[r²SCAN] strontium lanthanum zirconium oxide SrLa₂ZrO₆ (space group R3), T = 300 K: lattice thermal conductivity = 4.6 W/(m K), isotopically pure lattice thermal conductivity = 4.6 W/(m K), lattice thermal conductivity in 100 nm grains = 2.7 W/(m K), lattice thermal diffusivity = 2.1 mm²/s, isochoric heat capacity = 2.17 MJ/(m³ K), heat capacity weighted anharmonic linewidth percent of frequency = 2.9
[r2SCAN+rVV10] barium strontium iodide Ba₂SrI₆ (space group P-62m), T = 300 K: lattice thermal conductivity = 0.54 W/(m K), isotopically pure lattice thermal conductivity = 0.54 W/(m K), lattice thermal conductivity in 100 nm grains = 0.49 W/(m K), lattice thermal diffusivity = 0.53 mm²/s, isochoric heat capacity = 1.03 MJ/(m³ K), heat capacity weighted anharmonic linewidth percent of frequency = 5.4
[r²SCAN] InTaO4 (space group C2/m), at 300 K: lattice thermal conductivity (a) = 5.8 W/(m K), lattice thermal conductivity (b) = 9.9 W/(m K), lattice thermal conductivity (c) = 4.8 W/(m K)
[r²SCAN] NdCrOS2 (space group C2/m), at 300 K: lattice thermal conductivity = 8.3 W/(m K), isotopically pure lattice thermal conductivity = 8.5 W/(m K), lattice thermal conductivity in 100 nm grains = 5.2 W/(m K), lattice thermal diffusivity = 3.9 mm²/s, isochoric heat capacity = 2.12 MJ/(m³ K), heat capacity weighted anharmonic linewidth percent of frequency = 0.82